Computed values

Task: estimate the HSE06 + spin-orbit coupling result for the GaAs/In$_{0.3125}$Al$_{0.6875}$As$_{0.4375}$P$_{0.5625}$ heterojunction on GaAs(001).
Answer: conduction band step from GaAs to In$_{0.3125}$Al$_{0.6875}$As$_{0.4375}$P$_{0.5625}$ 0.157 eV, valence band step from In$_{0.3125}$Al$_{0.6875}$As$_{0.4375}$P$_{0.5625}$ to GaAs 0.573 eV, theoretical band gap E$_{g}$ of GaAs 1.304 eV and theoretical band gap E$_{g}$ of In$_{0.3125}$Al$_{0.6875}$As$_{0.4375}$P$_{0.5625}$ 2.034 eV

Task: estimate the r²SCAN+rVV10 result for Pm-3m HoRh(110) on Fm-3m GeTe(110).
Answer: minimum atom–atom distance between film and substrate 2.46 angstrom and interfacial dipole -0.96 eV

Q: What does r²SCAN with HSE06 band edges give for the interface between V$_{3}$Si and Si (100), with P segregated at the interface (remark: this method failed its lab check)?
A: The φ$_{Bn}$ is 0.54 eV and the φ$_{Bp}$ is 0.58 eV.

Q: What does r2SCAN give for amorphous InTaO4 on GaN (remark: a learned potential made the glass)?
A: The insulator density is 7.281 g/cm³ and the high-frequency dielectric constant of the insulator is 4.135.

Q: What does r²SCAN+rVV10 with HSE06 band edges give for Cu(111) on La-ended La2SiO5(010) (X1 oxyorthosilicate structure)?
A: The φ$_{Bn}$ is 2.54 eV.

Task: estimate the r²SCAN with HSE06 band edges result for the interface between NbAl$_{3}$ and ZnSe (110) (remark: this method failed its lab check).
Answer: φ$_{Bn}$ 0.29 eV and φ$_{Bp}$ 2.00 eV

Q: What does r²SCAN+rVV10 with dielectric-dependent hybrid r²SCAN band edges give for BeTe (110) on top of InGaP$_{2}$ (100) [zincblende (110)], fit 3 (remark: this method missed its lab check)?
A: The valence band step from InGaP$_{2}$ to BeTe is -0.08 eV and the conduction band step from InGaP$_{2}$ to BeTe is 0.74 eV.

Q: What does HSE06 + spin-orbit coupling give for the GaSb/Al$_{0.5625}$Ga$_{0.4375}$Sb heterojunction on InAs(001)?
A: The conduction band step from GaSb to Al$_{0.5625}$Ga$_{0.4375}$Sb is 0.364 eV, the valence band step from Al$_{0.5625}$Ga$_{0.4375}$Sb to GaSb is 0.249 eV, the theoretical band gap E$_{g}$ of GaSb is 0.610 eV and the theoretical band gap E$_{g}$ of Al$_{0.5625}$Ga$_{0.4375}$Sb is 1.224 eV.

Q: What does r2SCAN give for the interface between ErAs and GaAs (100)?
A: The interface energy per unit area is 0.88 J m-2.

Q: What does r2SCAN give for TaPd2 on Si(111)?
A: The interface energy per unit area is -0.14 J m-2.

Q: What does r²SCAN with HSE06 band edges give for HfRh3 on AlAs(110) (remark: this method failed its lab check)?
A: The φ$_{Bn}$ is 0.98 eV and the φ$_{Bp}$ is 1.01 eV.

Task: estimate the r²SCAN+rVV10 result for TiO$_{2}$ (112) [I4$_{1}$/amd] with an InN (10-10) overlayer.
Answer: work of separation W$_{sep}$ 0.98 J m-2, minimum atom–atom distance between film and substrate 2.01 angstrom and interfacial dipole -0.82 eV